compound, system, method, remark, shortest bond length Al-O [Å], longest bond length Al-O [Å]
amorphous Al2O3 with 7.2 OH groups/nm², surface Al atom (bonded to 4 O; 3.0 Å below the surface's top heavy atom; one of 4 alike), r2SCAN+rVV10, "one small patch, and a learned potential made the glass; the surface is metastable, as it has a lower form", 1.72, 1.80